Calculated properties

crystal; case; functional; remark; energy of the conduction valley at 0.25 of the way from K to H relative to the band edge (undoped host) [eV]; change on doping in the energy of the conduction valley at 0.25 of the way from K to H relative to the band edge [eV]
2H-WS2 (P63/mmc) with P on 1% of the S sites (3.7×10²⁰ cm⁻³); bulk layered crystal, periodic array of neutral dopants, at the undoped r2SCAN+rVV10 lattice, no spin-orbit coupling; r²SCAN on r²SCAN+rVV10 geometries; not checked against measurements; 0.169; -0.003